Simulation summary

rev-vdW-DF2 run on the reaction SiF3N(CH3)2* → N(CH3)2* + SiF3* on Si-terminated ZrSi2(021) (axes c < a < b) (remark: not checked against measurements) finished: energy change of the surface reaction, each species adsorbed on its own = -1.18 eV
rev-vdW-DF2 on r2SCAN+rVV10 geometries run on non-crystalline La2Si2O7, reaction Si-O + HF → Si-F + H-O of one molecule with one Si-O bond, typical-bond average, N = 3 (remark: the same calculation in r2SCAN+rVV10 missed its lab check on reaction energies; a learned potential made the glass; the search is unsure in glasses with a metal; many such bonds gave no path; at some sites the attacked bond doesn't fully break) finished: energy of reaction from the separated gas molecule and glass, negative when energetically favored = 0.33 eV
rev-vdW-DF2//r2SCAN+rVV10 run on α-cristobalite SiO2(101) surface with 4.9 single silanol groups/nm², reaction Ga-O-H* + SiH(NMe2)3 → Ga-O-SiH(NMe2)2* + HNMe2 (next cycle's ligand exchange; following O-H* + GaMe3 → O-GaMe2* + CH4 and then O-GaMe2* + H2O → O-GaMe(OH)* + CH4 and then O-GaMe(OH)* + H2O → O-Ga(OH)2* + CH4; the grafted Ga is bonded to one O and one OH of the surface), 1.63 nm² supercell (remark: not checked against measurements; the starting surface has a lower form) finished: reaction energy with reactants and products at infinite separation = -1.18 eV, reaction energy ΔE at the best site sampled, with reactants and products at infinite separation = -1.27 eV
rev-vdW-DF2 on r2SCAN+rVV10 geometries run on amorphous SiOₓ with x = 1.75 (modelled as Si40O70), reaction Si-Si + HCl → Si-Cl + H-Si of one molecule with one Si-Si bond, at one 2.35 Å bond picked for a low transition state, with the attacked Si bonded to 3 O and 1 Si, and the leaving Si to 3 O and 1 Si at angles of 102°, 103° and 132° to the bond (remark: the same calculation in r2SCAN+rVV10 missed its lab check on reaction energies; the glass is a bond-switching model) finished: energy of reaction from the separated gas molecule and glass, negative when energetically favored = 0.34 eV
rev-vdW-DF2 run on the reaction SiH3CH3* → SiH2CH3* + H* on Si-terminated Mo3Si(110) precovered with 3.7 N(CH3)2 per nm², 1.35 nm² cell (remark: not checked against measurements; the layer rearranges into a higher form than its reference, and a lower one may exist; the search may have missed a lower arrangement of the layer) finished: energy change of the surface reaction, each species adsorbed on its own = 0.02 eV
rev-vdW-DF2 run on cleavage of hydrogen from surface-bound AlH3Cl, with AlH2Cl and H both staying adsorbed, on NiAl(100) terminated by aluminum (remark: this method puts whole depositions too far uphill) finished: energy change of the surface reaction, each species adsorbed on its own = 0.01 eV
r2SCAN+rVV10 run on H-terminated Si(100)-(2×1) (one H per dimer atom), etch step F2(g) → F (on the site's neighbour Si) + F (on the site's neighbour Si), with the surface's Si-Si and Si-Si parted (the first reaction of F2 near the C-Si back bond of (*Si)2(*SiH)CH; C in place of the reacting Si atom), 1.18 nm² surface cell (remark: not checked against measurements) finished: E(product) − E(separated reactants) = -5.70 eV
r2SCAN+rVV10 run on amorphous Si2N2O, reaction Si-O + H2S → Si-SH + H-O of one molecule with one Si-O bond, at one 1.64 Å bond picked as typical, with the attacked Si bonded to 1 O and 3 N, and the leaving O to 2 Si at an angle of 133° to the bond (remark: this method missed its lab check on reaction energies; a learned potential made the glass; the attacked bond doesn't fully break) finished: energy of reaction from the separated gas molecule and glass, negative when energetically favored = 2.40 eV
r2SCAN+rVV10//rev-vdW-DF2 run on the reaction Si3H8* → SiH3SiH2SiH2* + H* on Ru/Si-terminated CsCl-type RuSi(110) precovered with 2.1 tmm per nm², 0.97 nm² cell, tmm: trimethylenemethane (remark: not checked against measurements; an adsorbate has partly split; it may split as it lands; the surface itself rearranges) finished: energy change of the surface reaction, each species adsorbed on its own = -0.15 eV
r2SCAN+rVV10//rev-vdW-DF2 run on reaction CH3OH* → CH3* + OH* on Ir(111) precovered with 2.5 Me-amd per nm², 1.61 nm² cell, Me-amd: N,N'-dimethylacetamidinate (remark: not checked against measurements) finished: energy change of the surface reaction, each species adsorbed on its own = -0.17 eV
PBE0-D3(BJ) on r2SCAN+rVV10 geometries run on non-crystalline HfAl2O5, reaction Al-O + H2 → Al-H + H-O of one molecule with one Al-O bond, reaction at Al in 4-fold O coordination, cleaving a representative 1.79 Å bond to O that is linked to 1 Al and 2 Hf at 120° and 128° to the cleaved bond (remark: the same calculation in r2SCAN+rVV10 missed its lab check on reaction energies; a learned potential made the glass; other bonds change too; the search is unsure in glasses with a metal; the attacked bond doesn't fully break) finished: energy of reaction from the separated gas molecule and glass, negative when energetically favored = 1.78 eV
rev-vdW-DF2 run on HCOOH(ad) → HCOO(ad) + H(ad) on Cp/Rh(211) (Cp precoverage 1.7 × 10¹⁴ cm⁻²), surface cell area 1.78 nm² (remark: not checked against measurements; the search may have missed a lower arrangement of the layer) finished: energy change of the surface reaction, each species adsorbed on its own = -0.94 eV